formula & symmetry & case & functional & remark & result & experimental value \\
\hline
ScZr5Zn4 intermetallic & No. 123 & gallium substituting for zinc (site 1 of 2), substitution level 1/16 & GGA-PBEsol & doubtful: it relaxed to a cell whose proportions differ from the given one's by over 8% & electronic DOS in a window of about ±0.4 eV centered on the Fermi energy 0.865 states/eV per atom & - \\
CuGePS & No. 160 & gallium substituting for germanium, substitution level 1/13 & HSE & - & electronic DOS in a window of about ±0.4 eV centered on the Fermi energy 0.132 states/eV per atom & - \\
LaCu3Ga4 intermetallic & No. 123 & neutral gallium monovacancy, 32-atom supercell & r2SCAN+SOC & - & electronic DOS in a window of about ±0.4 eV centered on the Fermi energy 0.426 states/eV per atom & - \\
copper chromium tantalum sulfide (Cu2Cr3TaS8) & No. 166 & cadmium substituting for chromium, substitution level 1/6 & HSE & not the ground state & electronic DOS in a window of about ±0.4 eV centered on the Fermi energy 0.227 states/eV per atom; spin polarisation near the Fermi level 39.26 %; net spin magnetic moment per cell 14.24 μB; maximum spin magnetic moment on a single atom 2.989 μB & - \\
TiPd7Cu4 intermetallic & No. 164 & indium substituting for palladium (next to 4 Cu, 7 Pd and 3 Ti), x_In = 3.57% & r2SCAN+SOC & - & electronic DOS in a window of about ±0.4 eV centered on the Fermi energy 0.568 states/eV per atom & - \\
TiAl2 intermetallic & No. 65 & antimony substituting for titanium, substitution level 1/12 & GGA-PBEsol & - & electronic DOS in a window of about ±0.4 eV centered on the Fermi energy 0.510 states/eV per atom & - \\
Pt8Ga intermetallic & No. 139 & - & TASK & - & electronic DOS in a window of about ±0.4 eV centered on the Fermi energy 0.867 states/eV per atom & - \\
copper oxide (CuO) & No. 131 & tungsten substituting for copper, substitution level 1/16 & GGA-PBEsol & - & electronic DOS in a window of about ±0.4 eV centered on the Fermi energy 0.636 states/eV per atom & - \\
L10 NiPt & P4/mmm & Ag substituting for Ni, 25% Ag & TPSS & - & electronic DOS in a window of about ±0.4 eV centered on the Fermi energy 1.248 states/eV per atom; spin polarisation near the Fermi level -37.51 %; net spin magnetic moment per cell 3.381 μB; maximum spin magnetic moment on a single atom 0.796 μB & - \\
La3NTeSe & No. 11 & - & HSE & - & electronic DOS in a window of about ±0.4 eV centered on the Fermi energy 0.360 states/eV per atom & - \\
Sc4Rh2PdZn & R-3m & neutral Rh-on-Pd antisite, 32-atom cell & HSE & - & electronic DOS in a window of about ±0.4 eV centered on the Fermi energy 0.430 states/eV per atom & - \\
palladium nickel germanide (PdNiGe) & No. 129 & aluminum substituting for palladium, substitution level 1/8 & HSE & - & electronic DOS in a window of about ±0.4 eV centered on the Fermi energy 0.273 states/eV per atom & - \\
SrPtGa6 intermetallic & No. 123 & neutral gallium on the platinum site, 32-atom supercell & r2SCAN+SOC & doubtful & electronic DOS in a window of about ±0.4 eV centered on the Fermi energy 0.243 states/eV per atom & - \\
MgScNi intermetallic & No. 157 & cobalt substituting for nickel (9-fold site), substitution level 1/9 & r2SCAN+rVV10 & - & electronic DOS in a window of about ±0.4 eV centered on the Fermi energy 0.773 states/eV per atom & - \\
PtAu8Ag6 intermetallic & No. 148 & neutral platinum on the gold site (next to 5 Ag, 7 Au and 1 Pt), 30-atom supercell & r²SCAN & - & electronic DOS in a window of about ±0.4 eV centered on the Fermi energy 0.274 states/eV per atom & - \\
Ti2MoPd intermetallic & No. 225 & neutral palladium monovacancy, 32-atom supercell & AM05 & - & electronic DOS in a window of about ±0.4 eV centered on the Fermi energy 0.661 states/eV per atom & - \\
ZrSnS2Te2 & P3m1 & - & HSE12s & - & electronic DOS in a window of about ±0.4 eV centered on the Fermi energy 0.240 states/eV per atom & - \\
YZrZn4 & F-43m & neutral Y vacancy, 24-atom cell & HSE & - & electronic DOS in a window of about ±0.4 eV centered on the Fermi energy 0.652 states/eV per atom & - \\
vanadium hafnium tantalum carbide (VHfTaC3) & No. 156 & neutral hafnium monovacancy (site 1 of 2), 48-atom supercell & HSE & - & electronic DOS in a window of about ±0.4 eV centered on the Fermi energy 0.199 states/eV per atom & - \\
orthorhombic CoLa2O4 & - & - & GGA-PBEsol & - & electronic DOS in a window of about ±0.4 eV centered on the Fermi energy 0.332 states/eV per atom; spin polarisation near the Fermi level -59.38 %; maximum spin magnetic moment on a single atom 1.304 μB & ordered moment 2.9 μB (for Co) \\
B1 InP & - & - & vdW-DF3-opt1 & - & electronic DOS in a window of about ±0.4 eV centered on the Fermi energy 0.497 states/eV per atom & - \\
U4Ir4GaSn intermetallic & No. 83 & - & r²SCAN & - & electronic DOS in a window of about ±0.4 eV centered on the Fermi energy 1.258 states/eV per atom; spin polarisation near the Fermi level 48.07 %; maximum spin magnetic moment on a single atom 1.739 μB & - \\
cobalt chromium arsenide (CoCrAs2) & No. 31 & - & PBEsol+SOC & - & electronic DOS in a window of about ±0.4 eV centered on the Fermi energy 0.714 states/eV per atom; maximum spin magnetic moment on a single atom 2.395 μB; max. abs. orbital moment on a single atom 0.028 μB & - \\
titanium indium oxide (Ti3InO) & No. 63 & neutral indium monovacancy, 30-atom supercell & HSE & - & electronic DOS in a window of about ±0.4 eV centered on the Fermi energy 0.482 states/eV per atom & - \\